InSe in Pmmn, #59, In-site Pb (PbIn) (6-fold site), 1/12 substitution by DFT-LDA => average DOS within approximately ±0.4 eV of the Fermi level 0.180 states/eV per atom
Ta2NbW2Mo2 in Amm2, #38 by HSE => average DOS within approximately ±0.4 eV of the Fermi level 0.522 states/eV per atom, ΔE_mix vs. Fmmm Ta3W2Mo2 and Fmmm Nb3W2Mo2 -0.148 meV atom⁻¹